First-principles data

With DD-r2SCANH, we obtain for Pb2Bi2S3Po2 [P-3m1] a calculated largest energy gap near the Fermi level of 0.648 eV and a calculated energy gap between occupied and unoccupied states of 0.648 eV.

Calculations on Cl substituting for O in Ba2FeNbO6 [Fm-3m] (1 in 24) with HSE06 hybrid DFT (remark: not the ground state; doubtful: the run may have ended in a false, metastable or unconverged electronic or spin state) yield a calculated largest energy gap near the Fermi level of 2.388 eV and a calculated energy gap between occupied and unoccupied states of 0.000 eV.